Simulation summary

| formula | system | theory | remark | result |
|---|---|---|---|---|
| α-cristobalite SiO2(101) with 4.9 single silanols per nm² | intact adsorbed dicobalt hexacarbonyl tert-butylacetylene, coverage 0.61 per nm² | r2SCAN on r2SCAN+rVV10 geometries | - | change in vacuum level on adsorption (after minus before) -0.05 eV |
| m-HfO2 | pair made of substitutional barium on the hafnium site and copper at an interstitial site, global-minimum configuration found for each charge state | r²SCAN | not checked against measurements | transition level ε(-1/-3) measured from the VBM 4.33 eV; d(E_T − E_V)/dp, -1/-3 level 31 meV/GPa; linear pressure coefficient of E_CBM − ε(-1/-3) -25 meV/GPa |